Q: What does BEEF-vdW give for Sr2Pd3ZnGa4 (P-4m2, No. 115)?
A: The average DOS within approximately ±0.4 eV of the Fermi level is 0.509 states/eV per atom.

Task: estimate the rVV10 result for a neutral I vacancy (VI) in HfTiI6 (P-31m, No. 162) (supercell size: 24 atoms).
Answer: average DOS within approximately ±0.4 eV of the Fermi level 0.466 states/eV per atom, electron spin polarization in an energy window around EF 58.74 %, net spin magnetisation per cell 3 μB and maximum local spin moment 1.085 μB

Task: estimate the TM result for CaY2HfP4 (P2/m).
Answer: average DOS within approximately ±0.4 eV of the Fermi level 0.159 states/eV per atom

Q: What does PBEsol give for an Al-for-In substitution (AlIn) in Sr8MgIn2 (Immm, No. 71) (substitution level 1/6)?
A: The average DOS within approximately ±0.4 eV of the Fermi level is 0.903 states/eV per atom.

Task: estimate the HSE12s result for neutral antisite In on the Ca sublattice (InCa) (14-fold site) in Ca5Cu2In (Fmmm, No. 69) (supercell size: 32 atoms).
Answer: average DOS within approximately ±0.4 eV of the Fermi level 0.550 states/eV per atom

Task: estimate the r2SCAN result for Zr substituting for Ti in Ti6Rh7Al16 (Fm-3m) (1 in 6).
Answer: average DOS within approximately ±0.4 eV of the Fermi level 0.525 states/eV per atom

Q: What does HSE06 give for YIrO5 (C2/c, No. 15)?
A: The average DOS within approximately ±0.4 eV of the Fermi level is 0.065 states/eV per atom.

Q: What does r2SCAN+SOC give for a Bi-for-Si substitution (BiSi) (site 2 of 5) in Si4C (Imm2, No. 44) (substitution level 1/40)?
A: The average DOS within approximately ±0.4 eV of the Fermi level is 0.098 states/eV per atom.

Q: What does r2SCAN give for a neutral Ba vacancy (VBa) in BaPdBiSb (P21/m, No. 11) (supercell size: 32 atoms)?
A: The average DOS within approximately ±0.4 eV of the Fermi level is 0.390 states/eV per atom.

Task: estimate the r2SCAN+rVV10 result for a Ta-for-Zr substitution (TaZr) in ScZrBi (I4/mmm, No. 139) (substitution level 1/10).
Answer: average DOS within approximately ±0.4 eV of the Fermi level 0.888 states/eV per atom

Task: estimate the HSE06 result for neutral antisite Ti on the W sublattice (TiW) (next to 12 Ti and 2 W) in TiW (Pmmn, No. 59) (supercell size: 32 atoms).
Answer: average DOS within approximately ±0.4 eV of the Fermi level 0.851 states/eV per atom

Q: What does HISS give for Ti5Mo (Cmmm)?
A: The average DOS within approximately ±0.4 eV of the Fermi level is 0.685 states/eV per atom.

Task: estimate the r2SCAN result for BaIr2O6 (P-31m, No. 162).
Answer: average DOS within approximately ±0.4 eV of the Fermi level 0.516 states/eV per atom

Task: estimate the LDA result for a Sn-for-Al substitution (SnAl) in Mn2AlB2 MAB phase (substitution level 1/5).
Answer: average DOS within approximately ±0.4 eV of the Fermi level 0.630 states/eV per atom, electron spin polarization in an energy window around EF 14.21 %, net spin magnetisation per cell 5.028 μB and maximum local spin moment 0.578 μB

Task: estimate the SG4 result for Ni4Cu2Ag2In3Sn (Imm2, No. 44).
Answer: average DOS within approximately ±0.4 eV of the Fermi level 0.462 states/eV per atom

Q: What does HSE06 give for SrRhNiGa2 (I-4m2, No. 119)?
A: The average DOS within approximately ±0.4 eV of the Fermi level is 0.338 states/eV per atom.

Q: What does PBEsol give for a neutral Ti vacancy (VTi) (site 1 of 2) in Ti4GaAlN2 (P-6m2, No. 187) (supercell size: 32 atoms)?
A: The average DOS within approximately ±0.4 eV of the Fermi level is 0.432 states/eV per atom.

Q: What does LDA give for neutral antisite Sc on the Mg sublattice (ScMg) in MgScCu4 (F-43m, No. 216) (supercell size: 48 atoms)?
A: The average DOS within approximately ±0.4 eV of the Fermi level is 0.573 states/eV per atom.

Q: What does r2SCAN give for Y3ZrO (R-3m)?
A: The average DOS within approximately ±0.4 eV of the Fermi level is 1.129 states/eV per atom.

Task: estimate the PBEsol result for Fe substituting for V in Nb4VC2N3 (P3m1) (1 in 4).
Answer: average DOS within approximately ±0.4 eV of the Fermi level 0.395 states/eV per atom

Q: What does r2SCAN give for a neutral Fe vacancy (VFe) (13-fold site) in Fe6BGe2 (P-62m, No. 189) (supercell size: 27 atoms)?
A: The average DOS within approximately ±0.4 eV of the Fermi level is 0.486 states/eV per atom, the electron spin polarization in an energy window around EF is -58.07 %, the net spin magnetisation per cell is 38.38 μB and the maximum local spin moment is 2.525 μB.

Q: What does OFR2 give for a neutral Ga vacancy (VGa) in MgPt2Ga (P63/mmc, No. 194) (supercell size: 32 atoms)?
A: The average DOS within approximately ±0.4 eV of the Fermi level is 0.397 states/eV per atom.

Q: What does optB86b-vdW give for a Pt-for-Al substitution (PtAl) (site 4 of 5) in TiAl3 (I4/mmm, No. 139) (4.17% Pt doping)?
A: The average DOS within approximately ±0.4 eV of the Fermi level is 0.473 states/eV per atom.

Task: estimate the PBEsol result for Hf2TiWNi2Si6 (Cm, No. 8).
Answer: average DOS within approximately ±0.4 eV of the Fermi level 0.555 states/eV per atom and HfTiNiSi3–HfWNiSi3 mixing energy (Amm2 endmembers as reference) -9.120 meV/atom